First-principles data

formula; symmetry; case; functional; remark; result
(001) beta-iron monoboride surface; -; 6.0 Å film; GGA-PBEsol; doubtful: it includes the strain energy of another functional's geometry; surface energy γ 3.47 J/m^2
(001) Mg3Zn2O5 surface; Immm; 15.0 Å film; PBEsol+D3(BJ); -; VBM depth below vacuum 4.30 eV